Computed values

Stillinger-Weber (force field) gives monoclinic CdHgZn2Te4 (Cm, #8) (-1% biaxial strain parallel to (001)) a volume per atom of 30.6 A^3/atom.
SevenNet-0 (machine-learned potential) gives trigonal PbMg2SeTe2 (P3m1, #156) an arithmetic mean of the Voigt and Reuss shear moduli of 8.57 GPa, a Young's modulus (Voigt–Reuss–Hill average) of 23.66 GPa, a c11 of 47.80 GPa, a c12 of 24.51 GPa, a c13 of 23.67 GPa and a c33 of 56.16 GPa.
SCAN gives trigonal Zr3SSe3Te2 (P3m1, #156) (+2.4% (0001) biaxial strain, out-of-plane dimension fixed) (remark: doubtful: the gap is so narrow that the bands may be crossed or inverted) a calculated lowest direct band-gap energy E_dir of 0.262 eV.
DFT-r2SCAN predicts that orthorhombic Mg5Pt6Al (Immm, #71) has a θ_D^el of 332.7 K.
DFT-r2SCAN predicts that orthorhombic Zr3NiO (Cmcm, #63) (-2% biaxial strain parallel to (001)) has a unit-cell edge length a of 3.269 Å, a lattice constant b of 10.73 Å, a unit cell dimension c of 8.921 Å, a calculated density of 7.398 g cm⁻³, a mean NN distance of 2.342 Å and a min. Zr–1NN distance of 2.251 Å.
PBEsol+DMFT predicts that SrTiH4 (R-3m) (at 8 GPa) has a calculated E_g of 0.00 eV.
DFT-r2SCAN predicts that monoclinic Sr2CoAl2O6 (C2/m, #12) has a calculated density of 4.325 g cm⁻³, a mean NN distance of 1.873 Å, a unit-cell edge length a of 9.375 Å, a lattice constant b of 5.743 Å, a unit cell dimension c of 6.025 Å and a β (conventional cell) of 114.6 deg.
HSEsol+SOC gives tetragonal Ti2Au2AlGa (P-4m2, #115) a c13 of 116.5 GPa, a c33 of 202.1 GPa, a c44 of 84.34 GPa, a ν (Hill average) of 0.307, a longitudinal wave velocity of the polycrystalline aggregate of 5.050 km s⁻¹ and an aggregate shear-wave velocity V_S of 2.666 km s⁻¹.
DFT-PBEsol predicts that gamma-magnesium orthogermanate has a harmonic mean of the directional hole effective masses of 0.891 m0, an arithmetic mean of the Voigt and Reuss shear moduli of 100.9 GPa, a Young's modulus (Voigt–Reuss–Hill average) of 253.0 GPa, a c11 of 281.1 GPa and a c12 of 116.5 GPa. As measured, Mg2GeO4 (Fd-3m) has a shear modulus of 110 GPa (spinel, single crystal, 298 K), a C11 of 300 GPa (spinel, single crystal, 298 K) and a C12 of 118 GPa (spinel, single crystal, 298 K).
DFT (LDA) predicts that tetragonal RbCuMnTe2 (I-4m2, #119) (uniaxial [001] strain of +2.4%) (remark: doubtful: the gap is so narrow that the bands may be crossed or inverted) has a calculated E_g of 0.14 eV.
DFT-PBEsol predicts that tetragonal VSn2O6 (P42/mnm, #136) (remark: not the ground state; doubtful: the gap is so narrow that the bands may be crossed or inverted) has a calculated E_g of 0.02 eV.
PBEsol+DMFT gives tetragonal MnRu5Si4 (P4/mmm, #123) (remark: not the ground state) a largest paramagnetic-state d-shell local moment at long times of 3.503 μB and a max. d-shell μ_inst of 3.685 μB.